First-principles data

Within r2SCAN+D3(BJ)-ATM, a (100) slab of Ca6AuAg intermetallic (No. 139) (13.0 Å slab) is found to have a surface energy σ of 0.6 J/m2. Within rMS-RPBEl, a (010) slab of RbGaP (rubidium gallium phosphide) (No. 12) (9.9 Å slab) (remark: doubtful: it includes the strain energy of another functional's geometry) is found to have a surface energy σ of 0.2 J/m2. The (010) surface of Hg2ZnTe3 (Cc) (6.8 Å film) was studied in r2SCAN+SOC (remark: doubtful: it includes the strain energy of another functional's geometry), where its surface energy σ equals 0.2 J/m2. The (010) surface of Sc4S5Se (C2/m) (3.7 Å film) was studied in rev-vdW-DF2 (remark: doubtful: it includes the strain energy of another functional's geometry), where its surface energy σ equals 0.7 J/m2. Within HSE, a (11-20) slab of BaSrF2 (barium strontium fluoride) (No. 166) (8.8 Å slab) (remark: doubtful: it includes the strain energy of another functional's geometry) is found to have a surface energy σ of 0.3 J/m2. Within r²SCAN, the (100) surface of Mg2Pd5Al (Pbam) (5.4 Å film) is found to have a surface energy σ of 1.6 J/m2. A (0001) slab of Mg2RuIn intermetallic (No. 194) (8.3 Å slab) was studied in HSE (remark: doubtful: it includes the strain energy of another functional's geometry), where its surface energy σ equals 1.0 J/m2. Within PET-OMat-S (machine-learned potential), the (110) surface of AgCuAu2Sn2 (Cmme) (8.0 Å film) is found to have a surface energy σ of 0.5 J/m2. A (11-20) slab of KCuTe (potassium copper telluride) (No. 194) (4.4 Å slab) was studied in r2SCAN+SOC, where its surface energy σ equals 0.3 J/m2. A (010) slab of Ca2NiCuSn4 intermetallic (No. 38) (10.9 Å slab) was studied in DFT-LDA (remark: doubtful: it includes the strain energy of another functional's geometry), where its surface energy σ equals 0.8 J/m2. A (010) slab of KBa2BiO5 (potassium barium bismuth oxide) (No. 71) (12.9 Å slab) was studied in HSE, where its surface energy σ equals 0.7 J/m2. A (10-10) slab of TiCu2 intermetallic (No. 191) (3.6 Å slab) was studied in EAM (force field), where its surface energy σ equals 1.7 J/m2. A (10-10) slab of Sc3NiAl3Si2 (scandium nickel aluminum silicide) (No. 189) (5.7 Å slab) was studied in vdW-DF2 (remark: doubtful: it includes the strain energy of another functional's geometry), where its surface energy σ equals 1.1 J/m2. Within HSE03, the (0001) surface of Ta4Mo3 (R-3m) (6.5 Å film) (remark: doubtful: it includes the strain energy of another functional's geometry) is found to have a surface energy σ of 3.2 J/m2. Within r2SCAN+SOC, a (11-20) slab of La2Pd2SiAs (No. 187) (4.3 Å slab) (remark: doubtful: it includes the strain energy of another functional's geometry) is found to have a surface energy σ of 1.2 J/m2. Within DFT-LDA, the (110) surface of WRh (P4/mmm) (5.8 Å film) (remark: doubtful: it includes the strain energy of another functional's geometry) is found to have a surface energy σ of 3.7 J/m2. Within SevenNet-l3i5 (machine-learned potential), a (100) slab of MgBeZn2O4 (magnesium beryllium zinc oxide) (No. 121) (8.8 Å slab) is found to have a surface energy σ of 2.5 J/m2. Within r²SCAN, a (10-11) slab of Sc2Hf3N4 (scandium hafnium nitride) (No. 164) (10.8 Å slab) is found to have a surface energy σ of 2.3 J/m2. Within GGA-PBEsol, a (100) slab of Pt2Ni intermetallic (No. 139) (4.1 Å slab) is found to have a surface energy σ of 2.4 J/m2. Within MACE-MPA-0 (machine-learned potential), a (100) slab of SrRh2Zn2 intermetallic (No. 139) (6.4 Å slab) is found to have a surface energy σ of 1.0 J/m2. Within HISS, a (100) slab of Ru2CoNiAl4 intermetallic (No. 139) (8.3 Å slab) (remark: doubtful: it includes the strain energy of another functional's geometry) is found to have a surface energy σ of 2.4 J/m2. Within MACE-MPA-0 (machine-learned potential), the (001) surface of Mg6Ga5Al (Immm) (19.2 Å film) is found to have a surface energy σ of 0.6 J/m2. The (10-11) surface of Pt7Ag6 (R-3m) (4.5 Å film) was studied in GGA-PBEsol, where its surface energy σ equals 1.6 J/m2. A (10-11) slab of Au7Ag6 intermetallic (No. 166) (4.6 Å slab) was studied in HSE (remark: doubtful: it includes the strain energy of another functional's geometry), where its surface energy σ equals 0.8 J/m2.